DFT results

Within HSE06@PBE, the (101̄0) face of wurtzite aluminum monophosphide (d_slab = 10.0 Å) is found to have an electron affinity of 3.60 eV.

Within r2SCAN+rVV10, a (100) film of ZrAl3 (about 8 Å thick) is found to have a theoretical band gap of 0.00 eV.